First-principles data

We ran WC on GaAl4P2As3 (space group Cm) and found that its orientationally averaged effective hole mass (harmonic average) is 0.359 mₑ.

We ran GGA-PBEsol on IrF4(100) (space group Fdd2) (7.0 Å thick film) and found that its net spin moment is 0.5 Bohr magnetons per atom.

When Tl_Cd in orthorhombic CdP2 (1 in every 8 substituted) is calculated with BEEF-vdW (remark: doubtful: it includes the strain energy of another functional's geometry), the ΔE_sub is 1.3 eV.

We ran r²SCAN+D3(BJ) on neutral Te_Se (site 1 of 3) in Pt5S4Se3Te3 (space group P3m1) (periodic cell with 45 atoms) and found that its mean outward relaxation of the nearest neighbours around the defect is 0.070 Å and its maximum displacement of a host atom from its unrelaxed position is 0.111 Å.

When neutral Va_N (site 4 of 4) in AlSc7N8 (space group Pmmm) (supercell size: 32 atoms, reference: pure elements) is calculated with r²SCAN, the formation enthalpy is 3.8 eV.

When ZnPt5Co4(110) (space group P4/mmm) (5.7 Å thick film) is calculated with r²SCAN+rVV10 (remark: doubtful: it includes the strain energy of another functional's geometry), the E_surf is 2.4 J m⁻².

We ran HSE on neutral Sn_Ti in SnPdTi6 (space group Pm-3) (periodic cell with 32 atoms) and found that its density of states within about 0.4 eV of the Fermi energy is 0.656 states/eV per atom.

We ran MACE-MPA-0 (machine-learned potential) on SrIr2SnSb (space group P4/nmm) and found that its V/N is 22 A^3/atom.

We ran HISS on HfZrCuSi4 (space group Cmcm) and found that its density of states within about 0.4 eV of the Fermi energy is 0.200 states/eV per atom.

We ran GGA-PBEsol on Sc8C2BiPb3 (space group Amm2) (remark: doubtful: it relaxed to a cell whose proportions differ from the given one's by over 8%) and found that its E_form is -0.7 eV atom⁻¹.

When a sheet of InSb2Te4 (space group R-3m) (2 layers) is calculated with r²SCAN+D3(BJ), the ⟨dNN⟩ is 3.033 Å, the distance between the outermost atomic planes is 24.67 Å and the mean layer spacing is 13.70 Å.

When Zr2La13Ca (space group P4/mmm) (pair in the far arrangement) is calculated with r²SCAN, the density of states within about 0.4 eV of the Fermi energy is 1.468 states/eV per atom.

When the (110) surface of Sr3In2As4 (space group C2/m) (12.1 Å film) is calculated with HSE12s, the EA is 2.5 eV.

When Au2Pd6Pt (space group C2/m) is calculated with GGA-PBEsol, the incompressibility is 207 GPa.

We ran GGA-PBEsol on BiAgSTe (space group P4/nmm) and found that its density of states within about 0.4 eV of the Fermi energy is 0.238 states/eV per atom.

When Li3Ba3SbBi2 (space group P-62m) is calculated with r²SCAN, the c44 is 25.19 GPa, the largest normal-mode wavenumber at the simulation cell's Brillouin-zone center is 251.4 cm^-1, the ν (Hill average) is 0.262, the longitudinal wave speed cL in a polycrystal is 3.078 km/s, the vt (polycrystal) is 1.749 km/s and the elastic Debye temperature θD is 178.9 K.

We ran PBEsol+DMFT on Pt2Fe3(101) (space group I4/mmm) (7.9 Å thick film) and found that its largest long-lived d-shell local moment in the paramagnetic state is 2.873 Bohr magnetons and its largest unscreened (instantaneous) d-shell local moment is 3.019 Bohr magnetons.

When Sr2GeAsSb(010) (space group P-1) (14.0 Å thick film) is calculated with r²SCAN, the density of states within about 0.2 eV of the Fermi energy is 0.091 states/eV per atom.

We ran GGA-PBEsol on Fe5Co4Ni (space group P4/m) and found that its a is 6.231 Å and its cell length c is 2.822 Å.

We ran r²SCAN on the (11-20) surface of GaAl3BAs5 (space group R3m) (3.9 Å film) and found that its EA is 3.7 eV.

We ran r²SCAN on AuTa4C2P (space group P-6m2) and found that its a is 3.238 Å and its cell length c is 12.48 Å.

We ran PBEsol+D3 on LaSbP2 (space group Cm) and found that its computed gap between the highest occupied and lowest unoccupied levels is 0.000 eV.

When PtFe2Ta(100) (space group I-4m2) (3.7 Å thick film) is calculated with GGA-PBEsol, the net spin moment is 1.0 Bohr magnetons per atom.

We ran optB86b-vdW on neutral Rh_Ti in Rh3NbTi2 (space group P4/mmm) (periodic cell with 24 atoms) and found that its density of states within about 0.4 eV of the Fermi energy is 0.868 states/eV per atom.

We ran PET-MAD-S 1.6 (machine-learned potential) on Pd2PtTe6 (space group R-3) and found that its softest optical mode frequency at q = 0 (negative if unstable) is 78.08 cm^-1.

When Zn_Au in Au2Ba5O8 (space group I4/mmm) (1 in every 4 substituted) is calculated with HSE, the computed widest DOS gap near the Fermi level EF is 1.452 eV, the computed gap between the highest occupied and lowest unoccupied levels is 1.433 eV, the total spin magnetic moment of the cell is 1 Bohr magnetons and the largest local spin magnetic moment μ_spin is 0.200 Bohr magnetons.

When VB3 (space group C2/m) is calculated with r²SCAN, the V/N is 8 A^3/atom.

When Sr4Bi2O (space group I4/mmm) is calculated with r²SCAN, the orientationally averaged effective hole mass (harmonic average) is 0.242 mₑ.

We ran SevenNet-l3i5 (machine-learned potential) on Mg_Ru in WC-type RuB (1 in every 18 substituted) and found that its ΔE_sub is 1.5 eV.

When Co9Nb2Ta(0001) (space group R-3m) (6.2 Å thick film) is calculated with PBEsol+SOC, the net spin moment is 0.6 Bohr magnetons per atom.

We ran r²SCAN on neutral Va_Y (next to 4 Cu and 8 Si) in CuYSi (space group Pmmm) (periodic cell with 24 atoms) and found that its density of states within about 0.4 eV of the Fermi energy is 0.477 states/eV per atom.

We ran GGA-PBEsol on Al2B4SbPAs4 (space group Cm) and found that its V/N is 17 A^3/atom.